With DFT-r2SCAN, we obtain for CdSrSiSe4 (Ama2) a density of 4.66 g/cm³, an energy above competing phases of -17 meV/atom and a cohesive energy of 3.68 eV/atom.
With DFT-r2SCAN, we obtain for zircon-type TaBO4 a density of 8.00 g/cm³, an energy above competing phases of -68 meV/atom and a cohesive energy of 7.18 eV/atom. When it is measured, the density is 7.86 g/cm³ (behierite).
With r2SCAN+rVV10, we obtain for CuAlF6 (R-3) a density of 4.10 g/cm³, an energy above competing phases of 34 meV/atom and a cohesive energy of 4.42 eV/atom.
With DFT-r2SCAN, we obtain for Fe16Rb4GeAsTe14 (Cm) a density of 5.52 g/cm³, an energy above competing phases of 109 meV/atom, a cohesive energy of 3.48 eV/atom and a states at Fermi level of 0.08 per eV per atom.
Calculations on the strontium oxide SrO2 (Pna2_1) with DFT-r2SCAN yield a density of 4.50 g/cm³, an energy above competing phases of -100 meV/atom and a cohesive energy of 4.59 eV/atom. Measurements on SrO2 (I4/mmm) find a density of 4.78 g/cm³.
With DFT-r2SCAN, we obtain for zircon-type VTmO4 a density of 6.14 g/cm³ and an energy above competing phases of -149 meV/atom.
Calculations on the copper sulfide Cu2S (P4_32_12) with DFT-r2SCAN yield a density of 6.06 g/cm³, an energy above competing phases of 24 meV/atom and a cohesive energy of 3.77 eV/atom. When it is measured, the density is 5.93 g/cm³ (tetragonal, quenched high-pressure form, specific gravity). When Cu2S (phase not stated) is measured, the cohesive energy is 3.55 eV per atom (heats of formation).
Calculations on the lanthanum bismuth oxide La7BiO12 (Pa-3) with r2SCAN+rVV10 yield a density of 6.30 g/cm³, an energy above competing phases of 42 meV/atom and a cohesive energy of 6.72 eV/atom.